Within LDA, SnGa2O4 (Ama2) is found to have a calculated maximum gap around the Fermi energy of 2.946 eV and a calculated E_gap (HOMO-LUMO) of 2.946 eV.
Within LDA, a neutral missing silicon atom (VSi) in Li2 O6 Si1 Te1 (R3, No. 146) (simulation box of 70 atoms) is found to have a calculated maximum gap around the Fermi energy of 3.304 eV and a calculated E_gap (HOMO-LUMO) of 0.119 eV.
At1 Co1 O6 Ra1 (P312, No. 149) was studied in HSE06, where its calculated maximum gap around the Fermi energy equals 2.246 eV and its calculated E_gap (HOMO-LUMO) equals 2.246 eV.
Within HSE06, W substituting for Cu in delafossite YCuO2 (R-3m) (1 in 13) (remark: doubtful) is found to have a calculated maximum gap around the Fermi energy of 1.406 eV. Experimentally, undoped YCuO2 (phase not stated) has an optical gap of 3.5 eV.
Pt substituting for Li in LiLa2FeO6 (R-3) (1 in 4) was studied in DD-RSH-CAM (remark: not the ground state), where its calculated maximum gap around the Fermi energy equals 1.742 eV, its calculated E_gap (HOMO-LUMO) equals 1.742 eV, its total spin magnetic moment of the cell equals 15 μB and its largest local magnetic moment (spin contribution) equals 3.856 μB.
Within GW (G₀W₀@PBEsol), a neutral gallium-on-indium antisite defect (GaIn) (site 1 of 2) in Ga2 In3 N8 Sc3 (C2/m, No. 12) (simulation box of 48 atoms) is found to have a calculated maximum gap around the Fermi energy of 1.988 eV and a calculated E_gap (HOMO-LUMO) of 1.988 eV.
Bromine substituting for chlorine (BrCl) (site 2 of 2) in Cl4 Hg1 Ti2 (C2/m, No. 12) (doped with 12.5% bromine) was studied in HSEsol (remark: doubtful: the cells may differ in a second way, such as a distortion that only some of them made, so their differences needn't come from the stated change), where its calculated maximum gap around the Fermi energy equals 0.835 eV and its calculated E_gap (HOMO-LUMO) equals 0.835 eV.
S2 Se1 Zn3 (P31m, No. 157) was studied in CAM-B3LYP, where its calculated maximum gap around the Fermi energy equals 5.610 eV and its calculated E_gap (HOMO-LUMO) equals 5.610 eV.
Aluminum substituting for lead (AlPb) in Cl6 Cs1 In1 Pb1 (P312, No. 149) (1 out of 6) was studied in PBE0, where its calculated maximum gap around the Fermi energy equals 3.419 eV, its total spin magnetic moment of the cell equals 1 μB and its largest local magnetic moment (spin contribution) equals 0.148 μB.
Within PBEsol, Ga11 Na1 S18 (P1, No. 1) is found to have a calculated maximum gap around the Fermi energy of 1.720 eV and a calculated E_gap (HOMO-LUMO) of 1.720 eV.
Within AM05, a neutral Cd-on-Hg antisite in Cd4HgZnSe6 (P3m1) (48-atom cell) is found to have a calculated maximum gap around the Fermi energy of 0.434 eV and a calculated E_gap (HOMO-LUMO) of 0.434 eV.
Within r2SCAN+D3(BJ), a neutral missing molybdenum atom (VMo) (site 1 of 3) in Mo3 S6 Se4 W2 (Cm, No. 8) (simulation box of 30 atoms) is found to have a calculated maximum gap around the Fermi energy of 0.386 eV and a calculated E_gap (HOMO-LUMO) of 0.096 eV.
Within r2SCAN+D3(BJ)-ATM, titanium substituting for aluminum (TiAl) (site 1 of 3) in ordered Ga0.25Al0.75Sb (Cc, No. 9) (1 out of 12) (remark: doubtful) is found to have a calculated maximum gap around the Fermi energy of 0.382 eV and a calculated E_gap (HOMO-LUMO) of 0.382 eV.
Within HISS, strontium substituting for lanthanum (SrLa) in La1 Na1 O8 S2 (P-1, No. 2) (1 out of 4) is found to have a calculated maximum gap around the Fermi energy of 8.269 eV, a calculated E_gap (HOMO-LUMO) of 0.048 eV, a total spin magnetic moment of the cell of 1 μB and a largest local magnetic moment (spin contribution) of 0.125 μB.
Within HSE06+D3(BJ), iodine substituting for sulfur (IS) in Br1 Lu1 S1 (Pmmn, No. 59) (1 out of 8) is found to have a calculated maximum gap around the Fermi energy of 3.442 eV and a calculated E_gap (HOMO-LUMO) of 0.000 eV.
Ba1 Cl1 N1 Sr1 (R3m, No. 160) was studied in DD-r2SCANH, where its calculated maximum gap around the Fermi energy equals 3.172 eV and its calculated E_gap (HOMO-LUMO) equals 3.172 eV.